Computed values

GeSb4S7 (#164) by rev-vdW-DF2 → bulk modulus 39 GPa
LuMgSn2 (P4/nmm) by DFT (PBEsol) → bulk modulus 62 GPa
ordered HgS0.75Se0.25 (#115) by MACE-MPA-0 (machine-learned potential) → bulk modulus 46 GPa
Ga4InAlPd2La2 (#25) by hybrid DFT (HSE06) → bulk modulus 85 GPa
RuTaGe (#187) by DFT (r2SCAN) → bulk modulus 237 GPa
Ca2Ni3Ga (R-3m) by DFT (PBEsol) → bulk modulus 94 GPa
Ni3Zn3Ga2 (Pmmm) by HSEsol → bulk modulus 149 GPa
AlAu6Ni (#123) by MACE-MPA-0 (machine-learned potential) → bulk modulus 136 GPa
SnCd2GeP2Sb2 (#5) by DFT (PBEsol) → bulk modulus 54 GPa
TaAgF6 (#132) by DFT (r2SCAN) → bulk modulus 41 GPa
VCu7 (Fm-3m) by DFT (PBEsol) → bulk modulus 159 GPa
VSi (#198) by PET-OMat-S (machine-learned potential) → bulk modulus 168 GPa
ScZn2LiO4 (#121) by DFT (PBEsol) → bulk modulus 108 GPa
Cu5Ag4Co3 (#156) by EAM (force field) → bulk modulus 125 GPa
Ir2MoHg (#123) by DFT (PBEsol) → bulk modulus 242 GPa
Al2Co3Zr (#123) by DFT (r2SCAN) → bulk modulus 180 GPa
V2PdAuS4 (P-31m) by PET-MAD-S 1.6 (machine-learned potential) → bulk modulus 116 GPa
NiZnN (#123) by vdW-DF2 → bulk modulus 119 GPa
Ga2In2PSb3 (#166) by DFT (r2SCAN) → bulk modulus 63 GPa
CaYPTe (R3m) by SG4 → bulk modulus 60 GPa
La2RbTlO4 (#187), cell parameters taken from CsRbLa2O4 by DFT (PBEsol) → bulk modulus 60 GPa
RhMnZr2 (#65) by MACE-MPA-0 (machine-learned potential) → bulk modulus 130 GPa
Ga2Al2PSb3 (C2) by DFT (PBEsol) → bulk modulus 60 GPa
Sc2MgSiN4 (#121) by SevenNet-0 (machine-learned potential) → bulk modulus 155 GPa